Simulation summary

Crystal  Space group  Functional  Remark  Largest atomic magnetic moment [μ_B]  Magnetization [T]  Magnitude of the spin polarisation of the Fermi-level density of states [%]
CsLi3Ba4As3  P-6m2  r2SCAN+rVV10  the magnetic order is undecided  0.12  0.02  29